Within DFT (r2SCAN), FeCo3 [Immm, no. 71] is found to have an E_f of -0.10 eV/atom. TiTaFe4Sn2 [P4/mmm, no. 123] (double counting: fixed, bands: r2scan, kelvin: 600) was studied in r2SCAN+DMFT at 600 K with a fixed double counting, where its percentage of magnetic-ion-derived states at the poorer edge of the DMFT gap Eg, reported as 0 if Eg is zero or set by a wide band equals 0.00 %.